Computed values

Crystal	Symmetry	Case	Theory	Remark	Result
HfB2	P6/mmm	interstitial Ti	r2SCAN meta-GGA	not checked against measurements; may not be converged with the cell's size; it pushes an atom of B off its site	E_sol(Ti) vs. bulk Ti 12.42 eV
the gas-phase addition CrO2Cl2 + SiH2Cl2 → CrO(SiH2ClO)Cl3	-	-	CCSD(T)//ωB97X-D3(BJ)	not checked against measurements	enthalpy change of the reaction at 298 K 81.9 kJ mol⁻¹
(NH₂ + H)/GaN(101̄0) (1 NH₂ per top Ga site, 1 H per top N site)	-	etch step *NH + HBr(g) → Br (held as an anion, near the surface but with no covalent bond to it) + *NH-H (HBr splitting its H-Br bond), periodic slab with a lateral area of 0.99 nm²	rev-vdW-DF2//r²SCAN+rVV10	not checked against measurements	reaction energy from separated reactants to product 0.59 eV
Al(CH₃CH(CH₂)CH₃)(acac)* → Al(CH₃CH(CH₂)CH₃)* + acac* on Al/Ru-terminated RuAl(110)	-	acac: acetylacetonate	rev-vdW-DF2	this method missed its lab check; DFT didn't follow the whole path	activation energy (Ea) relative to the adsorbed reactant state 0.88 eV
hydroxylated m-ZrO₂(1̄11) slab with 4.5 bridge-bonded OH per nm² of surface	-	Cl atom (bonded to Cl, and to Zr of the surface; accepting an H bond from O) of intact adsorbed Cl2, at a coverage of 0.75/nm²	r²SCAN ΔSCF on r²SCAN+rVV10 geometries	not checked against measurements; at best metastable, as a reacted form is lower; a bond of the surface opens	initial-state contribution to the Cl 2p3/2 core-level shift relative to Cl bonded to Cl in gas-phase Cl₂ -1.93 eV
ZrB2	P6/mmm	Si on Zr's site	r2SCAN meta-GGA	not checked against measurements; may not be converged with the cell's size	defect formation energy of dissolved Si, chemical potentials fixed by bulk Si and bulk Zr 6.35 eV
interstitial H in amorphous Ga-Sn oxide (Ga:Sn = 1:1)	-	mean over sites, Fermi level at the conduction band minimum, against ½H2	HSE06 hybrid DFT	a learned potential made the glass; not checked against measurements	E_form, charge state +1 -0.88 eV; formation energy in charge state -1 (hydride configurations only for charge -1) 1.21 eV
reaction AlH3(N(CH3)3)* → AlH3* + N(CH3)3* on Al-terminated γ-TiAl(110) precovered with 3.7 N(CH3)2 per nm²	-	simulation cell of 1.37 nm² in the surface plane	r²SCAN+rVV10//rev-vdW-DF2	the same calculation in rev-vdW-DF2 missed its lab check on clean surfaces' barriers; the layer rearranges into a higher form than its reference, and a lower one may exist; an adsorbed state may be short-lived; the barrier may be far too high, as the path may not begin at the reactant's lowest pose; the barrier may be far too high, as the top wasn't joined to the reactant; no saddle, as the path falls straight to the products; the slab's lower magnetic state isn't used	maximum energy along the proposed reaction path, relative to the adsorbed reactant 0.66 eV
α-Al2O3	R-3c	Hf on Al's site next to a vacancy of Al, charge 0, spin 1, about C1 symmetry, nucleus: Al with 6 O at 1.82 to 1.98 Å, 1.93 Å from the atom with the most spin, mean of 2 alike	r²SCAN on HSE06 geometries	the isotropic part lacks core polarization	²⁷Al Fermi contact coupling A_iso -10.5 MHz; ²⁷Al dipolar hyperfine coupling b (A∥ = a_iso + 2b) 0.52 MHz
fluorine-terminated m-HfO₂(001) with a bridging F density of 7.6 nm⁻²	-	surface Hf atom (bonded to 4 O and 2 F, and to F of the adsorbate; 0.8 Å below the adsorbate-free surface's top heavy atom) beside reacted NF3 (split into NO (with O from the slab, with no bond to the surface) and 3 × F (on Hf)), at a coverage of 0.95/nm²	PBEsol ΔSCF on r²SCAN+rVV10 geometries	its lab check passed, but had no case like this; one of several forms of this termination; the surface is metastable, as it has a lower form; other products may be lower; less sure for a transition metal in a compound	hafnium 4f7/2 core-electron binding energy shift (ΔCEBE) from the same level in the substrate 0.05 eV
ordered Hf₀.₅Zr₀.₅O₂	Pc	Au_Hf center, μ_tot(q = -1) = 0 μB, μ_tot(q = -2) = 1 μB	DD-r²SCAN	-	transition level ε(−1/−2) measured from the VBM 3.24 eV; transition level ε(−1/−2) measured down from the CBM 3.09 eV
gaseous RhCp(CO)	-	name: carbonyl(cyclopentadienyl)rhodium	binary-encounter-Bethe (BEB) theory on G0W0 levels//ωB97X-D3(BJ)	not checked against measurements; a ground state's spin is unsure	total electron-impact ionization cross section at 8 eV 0.269 Å²; total electron-impact ionization cross section at 10 eV 1.23 Å²; total electron-impact ionization cross section at 12 eV 2.70 Å²; total electron-impact ionization cross section at 15 eV 5.04 Å²; total electron-impact ionization cross section at 20 eV 9.55 Å²; total electron-impact ionization cross section at 30 eV 16.0 Å²
O vacancy near the o-HfO₂(100)/a-Al₂O₃ interface	-	distance to interface 2 = 3.9 Å, in a-Al₂O₃, Al coordination number 3	r2SCAN meta-GGA	one site in one model; a metastable level in HSE06; a nearby site is lower; a lower state of another sort isn't counted; includes a wider rearrangement of the stack; not converged with the cell's size; a lower structure may be missing; the same calculation in HSE06 missed its lab check	(+2/+1) charge transition level above the VBM of orthorhombic HfO₂ 3.85 eV
a shorted capacitor of polar (Pca21) HfO2 (001) between N-ended TiN(111) electrodes	-	8 cation planes thick, rock-salt TiN strained to fit the film, abrupt single-domain model, polarization counted from cubic fluorite	RPBE on r²SCAN+rVV10 geometries	the same calculation in r2SCAN+rVV10 missed its lab check; an electrode reconstructed; includes any change in the interface's bonding	Φn(P away from electrode) − Φn(P toward electrode) -1.82 eV
R3m InGaZnO₄ with Sn substituted for 4% of the Zn atoms (4.9×10²⁰ cm⁻³)	-	gallium and zinc occupying different crystal layers, neutral dopant superlattice, r2SCAN cell parameters of the undoped host, SOC excluded	TASK on r²SCAN geometries	not checked against measurements	M_rms·V_cell for dopant scattering of electrons (q = 0.50 Å⁻¹, states 0.80 eV from Ec) 290 eV Å³
InGaZnO4	P2/m	Li on Zn's site next to W on In's site, Ga and Zn ordered in rows, charge +1, spin 1/2, on the In site with 6 O at a mean 2.19 Å, about C1 symmetry, nucleus: Zn with 4 O at 1.94 to 2.06 Å, 3.51 Å from the atom with the most spin	r²SCAN on HSE06 geometries	sensitive to the k-mesh; the isotropic part lacks core polarization	isotropic hyperfine coupling constant of ⁶⁷Zn 4.94 MHz; b(⁶⁷Zn) (hyperfine convention A∥ = a + 2b) 0.29 MHz
4H-silicon carbide	-	nearest-neighbor N_C–As_Si pair, lowest-energy configuration for each charge state	HSE06 hybrid DFT	the pair may not be bound; not checked against measurements	transition level ε(+2/+1) measured from the VBM 1.79 eV; d(ET − EV)/dp, +2/+1 level 20 meV/GPa; pressure dependence of the (+2/+1) level depth below EC, d(EC − ET)/dP -18 meV/GPa
zinc-blende gallium(III) phosphide	-	Pᵢ center, M_tot = 0 μ_B at q = +1, M_tot = 1 μ_B at q = 0, metastable state at q = 0	r²SCAN + one-dimensional multiphonon theory with HSE06 coupling	the carrier changes its orbital on the way; such values missed their lab check badly, and real capture can be far faster	direct MPE hole capture cross section at 300 K (initial charge 0) 6.6e-22 cm²
interstitial hydrogen beneath the stepped Ru(101̄5) surface	-	least strongly bound atom of the H adlayer (9.9 nm⁻², 10 per cell), lowest-energy site at a depth of 2.15 to 4.3 Å, other adatoms remaining on the surface	rev-vdW-DF2	-	smallest of the three hydrogen vibration frequencies in the rigid-lattice approximation 824 cm⁻¹; middle of three vibrational eigenfrequencies with only the H atom free to move 880 cm⁻¹; H vib. freq. (fixed host, max. of 3 modes) 953 cm⁻¹
initially clean ZrN(100) after adsorption of 1.2 Cl atoms per nm²	-	lateral cell area of 0.84 nm²	r²SCAN+rVV10	from a provisional projection	mean ICOHP per Cl–Zr bond, added Cl with 1 Zr neighbours -4.34 eV; mean chlorine–zirconium bond order (ICOBI) for added chlorine bound to 1 Zr 0.70
gaseous GeH3I	-	name: iodogermane	binary-encounter-Bethe (BEB) theory on G0W0 levels//ωB97X-D3(BJ)	not checked against measurements	total electron-impact ionization cross section at 70 eV 10.3 Å²; total electron-impact ionization cross section at 100 eV 9.34 Å²; total electron-impact ionization cross section at 200 eV 6.72 Å²; total electron-impact ionization cross section at 500 eV 3.65 Å²; total electron-impact ionization cross section at 1000 eV 2.15 Å²
[Bi(C₂H₈N₂)₂(H₂O)₄]3+ cation in aqueous media	-	distorted dodecahedral, singlet, ligand bound by 4 amine N; ligand, in any protonation state: ethylenediamine	ωB97M-V/SMD//B3LYP-D4 with no outer waters	-	IAO charge on Bi 1.61 e; mean intrinsic atomic orbital charge per ethylenediamine ligand 0.54 e; IAO group charge averaged over the water ligands 0.08 e; IAO partial charge of the most positively charged hydrogen atom 0.426 e
dimolybdenum carbide	Pbcn	migration of the sulfur interstitial, ground state S on an C site with that C atom ejected, highest saddle for diffusion in the (010) plane, S coordinated by 6 Mo and 2 C, host C relaxed off lattice sites	r2SCAN meta-GGA	-	ħω_min of the three S normal modes (frozen host) 38 meV; energy quantum of the second-highest of the three localised sulfur vibrations with the host held fixed 49 meV; energy of the highest of the three local vibrational modes of S in a frozen host lattice 56 meV
Si–O bond scission in Si(CH₃)F₂–OSiH₃ (low-k SiCOH cluster model) by HF together with H₃O⁺ in water	-	explicit solvation by 3 extra waters, 1 molar etchant in preassociated form, associative channel	B3LYP-D4/C-PCM	this method missed its lab check	Gibbs free energy at 25 °C of the upper point relative to the lower point (points taken from the ωB97M-V barrier) 69.9 kJ mol⁻¹